According to DD-r2SCAN, a vacancy–carbon defect pair (V_Al–C_Al) in alpha-Al₂O₃ (in its lowest form at each charge) (remark: the spin is unsure; the supercell may bias an open shell's anisotropy; not checked against measurements) has a strain derivative of the formation energy in charge state 0 under tensile biaxial strain in the (001) plane of 39 meV/%, a strain sensitivity of the defect formation energy under [100] uniaxial tensile stress, signed minimum over orientations (q = 0) of 3 meV/% and a dE_f/dε for uniaxial stress ∥ [100] (ε > 0 in tension, q = 0, max. over orientations) of 34 meV/%. According to DFT-HSE06, a lithium–scandium defect pair (Liᵢ–Sc_Hf) in monoclinic HfO₂ in P2₁/c, No. 14 (in its lowest form at each charge) (remark: the supercell may bias an open shell's anisotropy; not checked against measurements) has a dΔE_f/dε for (001) in-plane biaxial strain (positive in tension), q = +1, ε_F = 0 at the VBM of -26 meV/% and a strain derivative of the defect formation energy under uniaxial tension along [100], charge state +1, Fermi level at the VBM of -11 meV/%.